Relaxed structures from a DFT study of Ge at the Σ3 (112)[1-10] symmetric tilt grain boundary in fcc Ir

They can include metastable forms and reference structures, such as a clean host or a free molecule. Learned potentials proposed many of the starting structures, and made any amorphous part.

A slab (1 Ge and 128 Ir atoms), relaxed in r2SCAN with the first 16 atoms held:
129
Lattice="5.4376 6.6597 0 -5.4376 6.6597 0 0 0 37.24" pbc="T T F"
Ir -2.042 2.775 17.245
Ir 0.677 2.776 17.245
Ir -2.042 9.435 17.245
Ir 0.677 9.435 17.245
Ir -3.402 4.942 18.081
Ir -0.683 4.942 18.081
Ir 2.036 4.942 18.081
Ir -0.683 11.602 18.081
Ir -0.683 1.612 19.157
Ir -3.402 8.273 19.157
Ir -0.683 8.272 19.157
Ir 2.036 8.272 19.157
Ir -4.761 6.105 19.993
Ir -2.042 6.105 19.993
Ir 0.677 6.106 19.993
Ir 3.396 6.105 19.993
Ge 2.033 2.952 5.756
Ir -2.046 5.094 6.487
Ir 0.663 5.055 6.467
Ir 3.402 5.055 6.468
Ir 0.675 11.754 6.488
Ir -3.403 7.255 7.1
Ir -0.667 7.218 7.199
Ir 2.033 7.208 7.196
Ir 4.734 7.217 7.197
Ir -2.052 2.763 7.846
Ir 0.681 9.423 7.846
Ir 0.636 2.767 7.874
Ir -2.007 9.426 7.874
Ir -3.405 4.998 8.707
Ir -0.687 4.983 8.707
Ir 2.032 4.989 8.726
Ir -0.686 11.644 8.707
Ir -4.76 7.248 9.5
Ir -2.051 7.248 9.5
Ir 0.67 7.239 9.517
Ir 3.395 7.24 9.517
Ir 2.033 2.786 10.24
Ir 2.034 9.445 10.238
Ir -0.702 2.788 10.26
Ir -0.668 9.448 10.26
Ir -2.047 4.993 11.044
Ir 0.673 4.992 11.043
Ir 3.395 4.992 11.043
Ir 0.677 11.654 11.044
Ir -3.403 7.212 11.84
Ir -0.687 7.209 11.848
Ir 2.034 7.212 11.845
Ir 4.756 7.209 11.847
Ir -2.048 2.785 12.595
Ir 0.674 2.788 12.587
Ir -2.041 9.447 12.587
Ir 0.681 9.445 12.595
Ir -3.404 5.009 13.41
Ir -0.685 5.005 13.408
Ir 2.034 5.007 13.408
Ir -0.686 11.665 13.409
Ir -4.76 7.216 14.211
Ir -2.044 7.216 14.21
Ir 0.674 7.214 14.21
Ir 3.397 7.215 14.211
Ir -0.684 2.771 14.92
Ir 2.035 2.77 14.919
Ir -0.683 9.431 14.92
Ir 2.035 9.43 14.92
Ir -2.042 5.004 15.781
Ir 0.677 5.004 15.781
Ir 3.396 5.003 15.78
Ir 0.678 11.664 15.782
Ir -3.402 7.197 16.606
Ir -0.683 7.198 16.605
Ir 2.036 7.197 16.604
Ir 4.754 7.198 16.605
Ir -0.683 3.867 20.628
Ir 2.036 3.867 20.628
Ir -0.683 10.527 20.628
Ir 2.036 10.527 20.628
Ir 0.677 1.674 21.455
Ir -2.042 8.333 21.455
Ir 0.677 8.334 21.455
Ir 3.396 8.334 21.455
Ir -3.402 6.102 22.32
Ir -0.683 6.102 22.32
Ir 2.035 6.102 22.32
Ir 4.754 6.102 22.32
Ir -2.043 3.886 23.021
Ir 0.676 3.886 23.021
Ir -2.042 10.546 23.021
Ir 0.676 10.546 23.021
Ir -0.685 1.678 23.828
Ir -3.404 8.337 23.828
Ir -0.685 8.337 23.828
Ir 2.034 8.337 23.828
Ir -4.762 6.119 24.652
Ir -2.043 6.119 24.652
Ir 0.676 6.119 24.652
Ir 3.395 6.119 24.652
Ir -0.684 3.882 25.383
Ir 2.034 3.882 25.383
Ir -0.684 10.542 25.383
Ir 2.034 10.542 25.383
Ir 0.675 1.663 26.195
Ir -2.044 8.323 26.195
Ir 0.675 8.323 26.195
Ir 3.394 8.323 26.195
Ir -3.404 6.118 27.005
Ir -0.685 6.118 27.005
Ir 2.034 6.118 27.005
Ir 4.752 6.118 27.005
Ir -2.045 3.914 27.708
Ir 0.674 3.914 27.708
Ir -2.045 10.573 27.708
Ir 0.674 10.573 27.708
Ir -0.686 1.656 28.521
Ir -3.405 8.316 28.52
Ir -0.686 8.316 28.52
Ir 2.032 8.316 28.52
Ir -4.763 6.1 29.4
Ir -2.045 6.1 29.4
Ir 0.674 6.1 29.4
Ir 3.393 6.1 29.4
Ir -0.685 3.9 30.025
Ir 2.034 3.901 30.025
Ir -0.685 10.56 30.025
Ir 2.034 10.56 30.025
Ir 0.674 1.771 30.741
Ir -2.045 8.43 30.741
Ir 0.674 8.43 30.741
Ir 3.393 8.43 30.741

A slab (1 Ge and 127 Ir atoms), relaxed in r2SCAN with the first 16 atoms held:
128
Lattice="5.4376 6.6597 0 -5.4376 6.6597 0 0 0 37.24" pbc="T T F"
Ir -2.042 2.775 17.245
Ir 0.677 2.776 17.245
Ir -2.042 9.435 17.245
Ir 0.677 9.435 17.245
Ir -3.402 4.942 18.081
Ir -0.683 4.942 18.081
Ir 2.036 4.942 18.081
Ir -0.683 11.602 18.081
Ir -0.683 1.612 19.157
Ir -3.402 8.273 19.157
Ir -0.683 8.272 19.157
Ir 2.036 8.272 19.157
Ir -4.761 6.105 19.993
Ir -2.042 6.105 19.993
Ir 0.677 6.106 19.993
Ir 3.396 6.105 19.993
Ir -2.045 5.099 6.496
Ir 0.674 5.099 6.496
Ir 3.393 5.099 6.496
Ir 0.674 11.759 6.496
Ir -3.404 7.229 7.212
Ir -0.685 7.229 7.212
Ir 2.033 7.229 7.212
Ir 4.752 7.229 7.212
Ir -2.045 2.769 7.837
Ir 0.674 2.769 7.837
Ir -2.045 9.429 7.837
Ir 0.674 9.429 7.837
Ir -3.405 4.985 8.716
Ir -0.686 4.985 8.716
Ir 2.033 4.985 8.716
Ir -0.686 11.645 8.716
Ir -4.764 7.243 9.529
Ir -2.045 7.243 9.529
Ir 0.673 7.243 9.529
Ir 3.392 7.243 9.529
Ir -0.685 2.787 10.233
Ir 2.033 2.787 10.233
Ir -0.685 9.447 10.233
Ir 2.033 9.447 10.233
Ir -2.044 4.993 11.042
Ir 0.675 4.993 11.043
Ir 3.394 4.993 11.042
Ir 0.675 11.652 11.042
Ir -3.403 7.212 11.855
Ir -0.685 7.212 11.855
Ir 2.034 7.212 11.855
Ir 4.753 7.212 11.855
Ir -2.043 2.788 12.585
Ir 0.676 2.788 12.586
Ir -2.043 9.448 12.585
Ir 0.676 9.448 12.586
Ir -3.404 5.007 13.41
Ir -0.685 5.007 13.41
Ir 2.034 5.007 13.409
Ir -0.685 11.667 13.41
Ir -4.761 7.215 14.217
Ir -2.043 7.216 14.217
Ir 0.676 7.215 14.217
Ir 3.395 7.215 14.217
Ir -0.683 2.772 14.918
Ir 2.035 2.772 14.918
Ir -0.684 9.432 14.918
Ir 2.035 9.431 14.918
Ir -2.042 5.003 15.782
Ir 0.677 5.003 15.782
Ir 3.396 5.003 15.782
Ir 0.677 11.663 15.782
Ir -3.402 7.197 16.61
Ir -0.683 7.196 16.61
Ir 2.036 7.197 16.61
Ir 4.755 7.197 16.61
Ir -0.683 3.867 20.63
Ir 2.037 3.868 20.629
Ir -0.684 10.527 20.629
Ir 2.036 10.527 20.63
Ir 0.676 1.673 21.455
Ir -2.042 8.333 21.456
Ir 0.679 8.332 21.455
Ir 3.396 8.333 21.464
Ir -3.402 6.101 22.32
Ir -0.684 6.102 22.321
Ir 2.037 6.103 22.319
Ir 4.752 6.102 22.319
Ir -2.042 3.885 23.02
Ir 0.675 3.887 23.019
Ir -2.043 10.542 23.017
Ir 0.677 10.547 23.019
Ir -0.68 1.674 23.835
Ir -3.4 8.337 23.831
Ir -0.688 8.337 23.83
Ir 2.029 8.335 23.836
Ir -4.761 6.114 24.651
Ir -2.043 6.12 24.656
Ir 0.675 6.114 24.651
Ir 3.395 6.119 24.655
Ir -0.682 3.884 25.383
Ir 2.035 3.881 25.383
Ir -0.686 10.541 25.383
Ir 2.032 10.544 25.383
Ir 0.664 1.662 26.175
Ir -2.044 8.329 26.199
Ir 0.685 8.322 26.175
Ir 3.393 8.332 26.212
Ir -3.403 6.122 27.004
Ir -0.687 6.121 27.004
Ir 2.034 6.12 27.001
Ir 4.753 6.122 27.002
Ir -2.045 3.908 27.709
Ir 0.676 3.909 27.707
Ir -2.046 10.565 27.726
Ir 0.67 10.57 27.707
Ir -0.665 1.662 28.521
Ir -3.393 8.31 28.532
Ir -0.696 8.309 28.53
Ir 2.01 8.323 28.521
Ir -4.758 6.105 29.393
Ir -2.046 6.09 29.378
Ir 0.669 6.105 29.392
Ir 3.392 6.099 29.408
Ir -0.665 3.907 30.023
Ir 2.031 3.929 30.017
Ir -0.685 10.588 30.017
Ir 2.013 10.566 30.023
Ir 3.392 8.444 30.738
Ir 0.621 1.766 30.759
Ge -2.045 8.378 30.82
Ir 0.724 8.426 30.757

A slab (1 Ge and 128 Ir atoms), relaxed in r2SCAN with the first 16 atoms held:
129
Lattice="5.4376 6.6597 0 -5.4376 6.6597 0 0 0 37.24" pbc="T T F"
Ir -2.042 2.775 17.245
Ir 0.677 2.776 17.245
Ir -2.042 9.435 17.245
Ir 0.677 9.435 17.245
Ir -3.402 4.942 18.081
Ir -0.683 4.942 18.081
Ir 2.036 4.942 18.081
Ir -0.683 11.602 18.081
Ir -0.683 1.612 19.157
Ir -3.402 8.273 19.157
Ir -0.683 8.272 19.157
Ir 2.036 8.272 19.157
Ir -4.761 6.105 19.993
Ir -2.042 6.105 19.993
Ir 0.677 6.106 19.993
Ir 3.396 6.105 19.993
Ir -2.045 5.098 6.495
Ir 0.674 5.098 6.495
Ir 3.393 5.098 6.495
Ir 0.674 11.758 6.495
Ir -3.404 7.229 7.211
Ir -0.685 7.229 7.211
Ir 2.034 7.229 7.211
Ir 4.752 7.229 7.211
Ir -2.045 2.768 7.836
Ir 0.674 2.768 7.836
Ir -2.045 9.428 7.836
Ir 0.674 9.428 7.836
Ir -3.405 4.985 8.716
Ir -0.686 4.985 8.716
Ir 2.033 4.985 8.716
Ir -0.686 11.644 8.716
Ir -4.764 7.242 9.528
Ir -2.045 7.242 9.528
Ir 0.674 7.242 9.528
Ir 3.392 7.242 9.528
Ir -0.685 2.787 10.232
Ir 2.034 2.787 10.232
Ir -0.685 9.447 10.232
Ir 2.034 9.447 10.232
Ir -2.044 4.992 11.042
Ir 0.675 4.992 11.042
Ir 3.394 4.992 11.042
Ir 0.675 11.652 11.042
Ir -3.403 7.211 11.854
Ir -0.684 7.211 11.854
Ir 2.034 7.211 11.854
Ir 4.753 7.211 11.854
Ir -2.043 2.788 12.585
Ir 0.676 2.788 12.585
Ir -2.043 9.447 12.585
Ir 0.676 9.448 12.585
Ir -3.404 5.006 13.409
Ir -0.685 5.006 13.409
Ir 2.034 5.006 13.409
Ir -0.685 11.666 13.409
Ir -4.761 7.215 14.216
Ir -2.042 7.215 14.216
Ir 0.676 7.215 14.216
Ir 3.395 7.215 14.216
Ir -0.683 2.771 14.917
Ir 2.036 2.771 14.917
Ir -0.683 9.431 14.918
Ir 2.036 9.431 14.918
Ir -2.041 5.003 15.782
Ir 0.677 5.003 15.782
Ir 3.396 5.003 15.782
Ir 0.677 11.663 15.782
Ir -3.402 7.197 16.609
Ir -0.683 7.196 16.609
Ir 2.036 7.196 16.609
Ir 4.755 7.197 16.609
Ir -0.682 3.868 20.634
Ir 2.036 3.868 20.635
Ir -0.683 10.526 20.637
Ir 2.036 10.527 20.636
Ir 0.677 1.673 21.458
Ir -2.042 8.332 21.457
Ir 0.677 8.334 21.457
Ir 3.396 8.332 21.457
Ir -3.404 6.098 22.315
Ir -0.684 6.097 22.319
Ir 2.035 6.098 22.319
Ir 4.756 6.098 22.315
Ir -2.041 3.883 23.03
Ir 0.676 3.882 23.029
Ir -2.044 10.543 23.03
Ir 0.676 10.541 23.034
Ir -0.684 1.674 23.831
Ir -3.404 8.334 23.831
Ir -0.686 8.333 23.83
Ir 2.035 8.333 23.83
Ir -4.762 6.112 24.649
Ir -2.05 6.114 24.643
Ir 3.402 6.114 24.643
Ir 0.676 6.116 24.651
Ir -0.685 3.88 25.396
Ir 2.034 3.88 25.395
Ir -0.685 10.539 25.396
Ir 2.035 10.54 25.397
Ir 0.675 1.659 26.195
Ir -2.046 8.319 26.194
Ir 0.675 8.32 26.195
Ir 3.396 8.319 26.193
Ir -3.408 6.101 26.998
Ir -0.704 6.107 26.984
Ir 2.052 6.107 26.984
Ir 4.757 6.101 26.997
Ir -2.034 3.905 27.737
Ir 0.673 3.907 27.741
Ir -2.057 10.565 27.737
Ir 0.673 10.562 27.731
Ir -0.674 1.65 28.517
Ir -3.418 8.31 28.517
Ir -0.691 8.314 28.525
Ir 2.036 8.314 28.524
Ir 0.674 6.134 29.278
Ir -4.764 6.091 29.41
Ir -2.076 6.105 29.39
Ir 3.424 6.105 29.389
Ir -0.678 10.534 30.05
Ir -0.708 3.91 30.136
Ir 2.057 3.911 30.136
Ir 2.026 10.534 30.05
Ir -2.053 8.41 30.749
Ir 3.401 8.408 30.748
Ir 0.674 1.748 30.752
Ir 0.674 8.33 30.776
Ge 0.675 5.546 31.63
